DFT results

With TASK, we obtain for CdCu2GeSeS3 (space group Cm) a computed E_g,dir^TASK − E_g,fund^TASK of 0.00 eV.
With r2SCAN+U, we obtain for WBO3 (space group C2/c) an elastic shear modulus of 128 GPa and a Young's modulus of 327 GPa.
Calculations on AlHg2AgTe4 (space group Pc) (temperature: 300, bands: hse06, carriers: electrons, doping: 19) with r2SCAN's bands fitted to HSE06's (with spin-orbit coupling) yield a SOC-included HSE06 gap of the input bands of 0.77 eV.
Calculations on ZnAu4Sr (space group P-6m2) with r2SCAN meta-GGA yield a net magnetic moment μ of 0.00 μB per atom.
With r2SCAN meta-GGA, we obtain for ordered Ge0.5Si0.5Te (space group R3m) a volume of 26.8 Å3/atom.
Calculations on the (101) surface of GaTl2Ge2Si2BO12 (space group I-4) with r2SCAN meta-GGA yield an E_surf of 0.96 J/m2.
Calculations on Zn2Ni4CoSi8 (space group I4/m) (spin-orbit: if heavy) with r2SCAN meta-GGA yield an ω_ln of 21.6 meV, a clean-limit λ_L (r2SCAN, SOC-corrected where applicable) of 46 nm, a r2SCAN superconducting coherence length in the clean limit, including any spin-orbit correction of 535 nm, a superconducting gap variation across the Fermi surface (r2SCAN, SOC-corrected where applicable) of 43 % and a λ_ep⟨(ħω)²⟩ in r²SCAN, including any correction for spin–orbit coupling of 389 meV².
Calculations on V3TaO8 (space group Immm) with r2SCAN+U yield a maximum on-site magnetic moment of 1.43 μB, a saturation magnetization of 0.37 T and a magnetic energy difference ΔE = E_other − E_FM (lowest-energy other order) of 8 meV per magnetic atom.
With r2SCAN meta-GGA, we obtain for Al4Ga4Fe17V7 (space group I4/mmm) (remark: the magnetic order is undecided) a maximum on-site magnetic moment of 2.52 μB, a saturation magnetization of 0.06 T, an absolute spin polarisation at the Fermi level of 6 % and a magnetic energy difference ΔE = E_other − E_FM (lowest-energy other order) of -63 meV per magnetic atom.
With DD-RSH-CAM with spin-orbit coupling, we obtain for NaIO3 (sodium iodate) (space group R3c) a computed energy band gap of 5.26 eV.
Calculations on MoGaO4 (space group I41md) with Boltzmann equation in r2SCAN+U yield a κ_C/(κ_P + κ_C) at room temperature (r2SCAN+U phonon BTE) of 4.19 % and a mean relative phonon linewidth at room temperature (BTE, r2SCAN+U) of 1.70 %.
With r2SCAN meta-GGA, we obtain for WTaNaKO6 (space group P4/mmm) a net magnetic moment μ of 0.00 μB per atom.
Calculations on Be4Ni5Si2 (space group P-3m1) with r2SCAN meta-GGA yield a volume of 9.8 Å3/atom.
With r2SCAN, of the electrons alone, at long wavelengths, we obtain for ordered NaSn0.5Ge0.5I1.5Br1.5 (space group R3) an optical anisotropy Δn of 0.002 and a refr. index of 2.253.
With r2SCAN with spin-orbit coupling, we obtain for CuCsPSe3 (space group P21/c) (temperature: 300, doping: 20) a conductivity effective mass at an electron concentration of 10²⁰ cm⁻³ and 300 K of 0.94 mₑ, a (S²σ)_max for electron doping (CRTA, τ = 10 fs, T = 300 K) of 6.4 μW/(cm K²), a best-axis power factor S²σ at optimal electron doping at room temperature for a relaxation time of 10 fs of 7.9 μW/(cm K²), a hole m*_cond at p = 10²⁰ cm⁻³ and 300 K of 2.38 mₑ, a maximum p-type power factor at room temperature (τ = 10 fs) of 5.2 μW/(cm K²) and a maximum p-type power factor along the best axis at room temperature (τ = 10 fs) of 8.0 μW/(cm K²).
With r2SCAN meta-GGA, we obtain for alpha-SrCN2 (space group Pnma) a ρ of 3.18 g/cm^3, a formation energy with respect to competing phases of -416 meV per atom and a cohesive energy of 5.73 eV per atom.
With r2SCAN meta-GGA, we obtain for the (101) surface of Ga4ZnON4 (space group Imm2) (remark: may be polar) an E_surf of 1.96 J/m2.
Calculations on GaAl3N4 (space group P-4m2) with HSE06 hybrid DFT yield an E_form of -1.25 eV per atom.
With r2SCAN meta-GGA, we obtain for Os7V2C (space group P63/mmc) a bulk modulus B_0 of 380 GPa.
Calculations on the (0001) surface of Hf2InNa2N4F (space group R-3m) with r2SCAN meta-GGA (remark: may be polar) yield an E_surf of 1.09 J/m2.
Calculations on the (110) surface of Ag3PS4 (silver tetrathiophosphate) (space group Cm) with r2SCAN+rVV10 yield an E_surf of 0.44 J/m2.
Calculations on ordered Mg0.25Zn0.75Sb (space group P21) with r2SCAN meta-GGA yield an E_form of -0.14 eV per atom.
Calculations on Pb3CaTe4 (space group Pm-3m) with r2SCAN+rVV10 yield a ρ of 7.20 g/cm^3, a formation energy with respect to competing phases of 6 meV per atom and a cohesive energy of 3.54 eV per atom.
With r2SCAN meta-GGA, we obtain for ScNaB4 (space group P6/mmm) a ρ of 2.84 g/cm^3, a formation energy with respect to competing phases of 198 meV per atom, a cohesive energy of 5.28 eV per atom and a D(E_F) of 0.37 per eV per atom.
Calculations on CoO2 (cobalt dioxide) (space group Pnnm) with r2SCAN+U yield a ρ of 6.03 g/cm^3, a formation energy with respect to competing phases of 128 meV per atom and a D(E_F) of 0.02 per eV per atom.
With r2SCAN+U, we obtain for TiCoMg30O32 (space group P4/mmm) a volume of 9.4 Å3/atom.
Calculations on VThO4Br (space group C2/m) with r2SCAN meta-GGA yield a r2SCAN-calculated ε_inf of 4.32.
With HSE06 hybrid DFT, we obtain for RbTaO3 (rubidium tantalate) (space group R-3) a computed energy band gap of 6.07 eV.
With r2SCAN+rVV10, we obtain for SnCs5SbP2 (space group Pnma) a volume of 40.7 Å3/atom.
Calculations on NaIrB (space group P4/nmm) with r2SCAN meta-GGA yield a volume of 15.3 Å3/atom.
In the lab, Rb2Si2O5 (amorphous) shows a density of 3.275 g/cm³. With r2SCAN meta-GGA, we obtain for Rb2Si2O5 (rubidium disilicate) (space group P21/c) a ρ of 3.27 g/cm^3, a formation energy with respect to competing phases of -13 meV per atom and a cohesive energy of 5.51 eV per atom.
With r2SCAN meta-GGA, we obtain for the (312) surface of CuAl2-type NiTa2 (NSP calculation) an E_surf of 2.93 J/m2.